First-principles data

rev-vdW-DF2 run on SrCa2In2Ge (space group Cmcm, No. 63) (remark: doubtful: it includes the strain energy of another functional's geometry) finished: heat of formation = -0.51 eV/atom
rVV10 run on TaI3Br (space group C2/m, No. 12) finished: heat of formation = -0.90 eV/atom
DFT-HSE06 run on V2Nb2C3Si (space group P3m1, No. 156) (remark: doubtful: it includes the strain energy of another functional's geometry) finished: heat of formation = -0.60 eV/atom
DFT-HSE06 run on Hf3Al2 (space group P42/mnm, No. 136) (remark: doubtful: it includes the strain energy of another functional's geometry) finished: heat of formation = -0.38 eV/atom
MACE-MPA-0+D3(BJ) (machine-learned potential) run on Hg3In2GaTe3I3 (space group P31m, No. 157) finished: heat of formation = -0.40 eV/atom
DFT-r2SCAN run on HoTiGe (space group P4/nmm) (remark: doubtful) finished: heat of formation = -0.87 eV/atom
SevenNet-0 (machine-learned potential) run on CdSiP2 (space group I-42d) finished: heat of formation = -0.23 eV/atom; vs experimental value: formation enthalpy -108.8 kJ/mol
SOGGA run on MgAs2 (space group Cmce, No. 64) (remark: doubtful: it includes the strain energy of another functional's geometry) finished: heat of formation = -0.25 eV/atom